First-principles data

1. tetragonal Ta2PdAu3 (space group P4mm): PBEsol D(E) averaged from about 0.2 eV below to about 0.2 eV above EF 0.631 states/eV per atom